compound, space group, system, theory, result, observed
orthorhombic Ba1 C1 O3, Imm2, "S_O (4-fold site), site fraction 1/18", r2SCAN, lattice constant a 4.158 Å; lattice constant b 7.364 Å; lattice constant c 5.443 Å; mean distance from the doped site to its nearest neighbour 1.741 Å; change in volume per atom 3.670 %, -
monoclinic C2 Cs1 O2, C2/m, "N_C, site fraction 1/16", r2SCAN, substitution energy 2.1 eV, -
orthorhombic Fe6 Ga6 Y1, Immm, "Y_Fe^{×} (site 2 of 2), 26-site supercell", PBEsol, mean outward shift of the defect site's first shell of neighbours 0.169 Å; largest shift of a host atom 0.264 Å, -
monoclinic In1 Ni6 Sc8 Sn1, P2/m, -, PBEsol, bulk modulus 106 GPa, -
cubic Co16 Cu3 Ni1 Ti4, P-43m, -, PBEsol, net magnetic moment 0.7 μB per atom, -
orthorhombic perovskite SrNbO3, -, "(1 0 0) surface plane, 11.3 Å thick", HISS, calculated band gap 0.0 eV, -
tetragonal Pd5 Sc4 Zr1, P4/mmm, "(1 1 0) surface plane, 4.6 Å thick", r2SCAN, surface energy 1.3 J/m², -
orthorhombic Cd5 S3 Se2, Imm2, "(1 0 0) surface plane, 8.4 Å thick", HSE06, calculated smallest direct gap 2.467 eV, -
MgGaAlO4, Cm, "Zn substituting for Al (6-fold site), 1 in 8", PBEsol, substitution energy 5.9 eV, -
B1 Cs1 H4, -, "(001) surface slab, slab thickness of about 14 Å, surface indexed in the ordered cell", BLYP, electron affinity 0.4 eV, -
hexagonal Ca1 O1, P63/mmc, -, r2SCAN, calculated smallest direct gap 3.632 eV, "Ca1 O1 (phase not stated): smallest direct gap = 6.93 eV (85 K, from exciton states)"
rhombohedral Ga4 In1 P5, R3m, "(11-20) surface plane, 5.9 Å thick", r2SCAN, ionization potential 5.6 eV, -